First-principles data

Ba-Bi compound Ba₄Bi₃ [I4̄3d, cubic], +1.5% biaxial (111) strain at constant perpendicular cell length
functional: GGA-PBEsol
energy relative to the unstrained structure: 3.178 meV per atom
⟨σ∥⟩ (tension positive): 0.868 GPa

orthorhombic zinc silicon nitride, +1.5% strain along [100], no Poisson relaxation
functional: MACE-MPA-0 (machine-learned potential)
energy relative to the unstrained structure: 2.536 meV per atom
uniaxial stress (tension positive): 5.060 GPa

WNbCSi [R3m], +2.4% biaxial strain in the (0001) plane
functional: MACE-MPA-0 (machine-learned potential)
energy relative to the unstrained structure: 9.743 meV per atom
⟨σ∥⟩ (tension positive): 4.648 GPa

GaAlP2 [P3m1], -3% uniaxial strain along [11-20]
functional: r²SCAN
energy relative to the unstrained structure: 8.675 meV per atom
uniaxial stress (tension positive): -4.594 GPa

YRu3Si2 [P6/mmm], +3% biaxial strain in the (10-10) plane, other dimensions held
functional: GGA-PBEsol
energy relative to the unstrained structure: 38.24 meV per atom
⟨σ∥⟩ (tension positive): 12.28 GPa

ZrTaCN [R3m, rhombohedral], +4.5% biaxial (0001) strain at constant perpendicular cell length
functional: PET-OMat-S (machine-learned potential)
energy relative to the unstrained structure: 84.12 meV per atom
⟨σ∥⟩ (tension positive): 23.16 GPa

Sb₂SeTe₂ [R3m, rhombohedral], +1.6% biaxial (0001) strain at constant perpendicular cell length
functional: PBE+D3(BJ)
energy relative to the unstrained structure: 4.826 meV per atom
⟨σ∥⟩ (tension positive): 1.620 GPa

ZnIn₂SiO₆ [R3̄, rhombohedral], +3% biaxial (0001) strain at constant perpendicular cell length
functional: GGA-PBE
energy relative to the unstrained structure: 23.05 meV per atom
⟨σ∥⟩ (tension positive): 11.01 GPa

Re₃B (rhenium boride) [Cmcm, orthorhombic], +1% strain applied along the [010] axis
functional: PET-OMat-S (machine-learned potential)
energy relative to the unstrained structure: 1.165 meV per atom
uniaxial stress (tension positive): 2.938 GPa

Cr₄ZnSiC₂ [P6̄m2, hexagonal], under biaxial strain of +1.6% in the (0001) plane
functional: PET-OMAD-S (machine-learned potential)
energy relative to the unstrained structure: 5.461 meV per atom
⟨σ∥⟩ (tension positive): 5.020 GPa

gallium selenide, sheet, uniaxial ε = +0.5% along the shortest lattice translation
functional: GGA-PBE
energy relative to the unstrained structure: 0.102 meV per atom
uniaxial stress as force per unit width (positive for tension): 0.324 N/m

InGaPAs [Cm, monoclinic], under biaxial strain of +1.5% in the (001) plane
functional: PET-OMat-S (machine-learned potential)
energy relative to the unstrained structure: 3.694 meV per atom
⟨σ∥⟩ (tension positive): 1.546 GPa

Al7PAs6 [Imm2], +0.5% biaxial strain in the (001) plane
functional: PET-OMat-S (machine-learned potential)
energy relative to the unstrained structure: 0.399 meV per atom
⟨σ∥⟩ (tension positive): 0.544 GPa

Ti-W compound Ti₂W₅ [Fmmm, orthorhombic], +2% strain along [100], no Poisson relaxation
functional: PET-OMAD-S (machine-learned potential)
energy relative to the unstrained structure: 6.323 meV per atom
uniaxial stress (tension positive): 6.362 GPa

InGa7Se4S4 [Cm], +2% uniaxial strain along [010], other dimensions held
functional: PBE+D3
energy relative to the unstrained structure: 2.584 meV per atom
uniaxial stress (tension positive): 1.693 GPa

Si₂GeO₆ [C222, orthorhombic], +1.6% strain applied along the [100] axis
functional: PBE+D3
energy relative to the unstrained structure: 1.207 meV per atom
uniaxial stress (tension positive): 1.678 GPa